Computed values

1. Ba2Au5Ge [Imm2]: DFT (r2SCAN) PDOS(EF) of barium 5d orbitals per eV per atom of Ba 0.37, PDOS(EF) of gold 5d orbitals per eV per atom of Au 0.060, PDOS(EF) of germanium 4s orbitals per eV per atom of Ge 0.069, PDOS(EF) of germanium 4p orbitals per eV per atom of Ge 0.47
2. Co6Fe6P7Y2 [P-6, hexagonal]: DFT (r2SCAN) PDOS(EF) of yttrium 4d orbitals per eV per atom of Y 0.27, PDOS(EF) of iron 3d orbitals per eV per atom of Fe 0.58, PDOS(EF) of cobalt 3d orbitals per eV per atom of Co 0.50, PDOS(EF) of phosphorus 3p orbitals per eV per atom of P 0.091
3. TiV5 [C2/m, monoclinic]: DFT (r2SCAN) PDOS(EF) of titanium 3d orbitals per eV per atom of Ti 0.69, PDOS(EF) of vanadium 3d orbitals per eV per atom of V 0.74
4. Ca3GaNi8 [R3m, rhombohedral]: DFT (r2SCAN) PDOS(EF) of calcium 3d orbitals per eV per atom of Ca 0.12, PDOS(EF) of nickel 3d orbitals per eV per atom of Ni 0.65, PDOS(EF) of gallium 4s orbitals per eV per atom of Ga 0.024, PDOS(EF) of gallium 4p orbitals per eV per atom of Ga 0.25
5. AsIn2Pd3 [Cmcm, orthorhombic]: DFT (r2SCAN) PDOS(EF) of palladium 4d orbitals per eV per atom of Pd 0.36, PDOS(EF) of indium 5s orbitals per eV per atom of In 0.078, PDOS(EF) of indium 5p orbitals per eV per atom of In 0.44, PDOS(EF) of arsenic 4s orbitals per eV per atom of As 0.043, PDOS(EF) of arsenic 4p orbitals per eV per atom of As 0.56
6. IrLa4Pt [C2/c, monoclinic]: DFT (r2SCAN) PDOS(EF) of lanthanum 5d orbitals per eV per atom of La 1.09, PDOS(EF) of lanthanum 4f orbitals per eV per atom of La 0.097, PDOS(EF) of iridium 5d orbitals per eV per atom of Ir 0.20, PDOS(EF) of platinum 5d orbitals per eV per atom of Pt 0.11
7. Au2Mn [Cmcm, orthorhombic]: DFT (r2SCAN) PDOS(EF) of manganese 3d orbitals per eV per atom of Mn 0.24, PDOS(EF) of gold 5d orbitals per eV per atom of Au 0.067
8. B6Fe2Gd5 [R-3m, rhombohedral]: DFT (r2SCAN) PDOS(EF) of gadolinium 5d orbitals per eV per atom of Gd 0.54, PDOS(EF) of gadolinium 4f orbitals per eV per atom of Gd 0.024, PDOS(EF) of iron 3d orbitals per eV per atom of Fe 0.94, PDOS(EF) of boron 2p orbitals per eV per atom of B 0.10
9. Au4Cu3V [Pmma, orthorhombic]: DFT (r2SCAN) PDOS(EF) of vanadium 3d orbitals per eV per atom of V 1.17, PDOS(EF) of copper 3d orbitals per eV per atom of Cu 0.075, PDOS(EF) of gold 5d orbitals per eV per atom of Au 0.069
10. VCr5Ir6 [Immm]: DFT (r2SCAN) PDOS(EF) of vanadium 3d orbitals per eV per atom of V 0.89, PDOS(EF) of chromium 3d orbitals per eV per atom of Cr 0.91, PDOS(EF) of iridium 5d orbitals per eV per atom of Ir 0.60
11. GaMgSc2 [Fm-3m, cubic]: DFT (r2SCAN) PDOS(EF) of scandium 3d orbitals per eV per atom of Sc 1.09, PDOS(EF) of gallium 4s orbitals per eV per atom of Ga 0.001, PDOS(EF) of gallium 4p orbitals per eV per atom of Ga 0.042
12. CaN6Y3Zr2 [C2/m, monoclinic]: DFT (r2SCAN) PDOS(EF) of calcium 3d orbitals per eV per atom of Ca 0.10, PDOS(EF) of yttrium 4d orbitals per eV per atom of Y 0.21, PDOS(EF) of zirconium 4d orbitals per eV per atom of Zr 0.31, PDOS(EF) of nitrogen 2p orbitals per eV per atom of N 0.047
13. Ca2LaMn2O7 [I4/mmm, tetragonal]: r2SCAN+U PDOS(EF) of calcium 3d orbitals per eV per atom of Ca 0.005, PDOS(EF) of lanthanum 5d orbitals per eV per atom of La 0.003, PDOS(EF) of lanthanum 4f orbitals per eV per atom of La 0.001, PDOS(EF) of manganese 3d orbitals per eV per atom of Mn 0.22, PDOS(EF) of oxygen 2p orbitals per eV per atom of O 0.040
14. IrMg2Zn3 [R-3m, rhombohedral]: DFT (r2SCAN) PDOS(EF) of iridium 5d orbitals per eV per atom of Ir 0.58, PDOS(EF) of zinc 3d orbitals per eV per atom of Zn 0.013
15. Al12Tc [Im-3, cubic]: DFT (r2SCAN) PDOS(EF) of technetium 4d orbitals per eV per atom of Tc 0.34, PDOS(EF) of aluminum 3p orbitals per eV per atom of Al 0.14
16. TbCuAs2 [P4/nmm]: DFT (r2SCAN) PDOS(EF) of terbium 5d orbitals per eV per atom of Tb 0.15, PDOS(EF) of copper 3d orbitals per eV per atom of Cu 0.10, PDOS(EF) of arsenic 4s orbitals per eV per atom of As 0.024, PDOS(EF) of arsenic 4p orbitals per eV per atom of As 0.25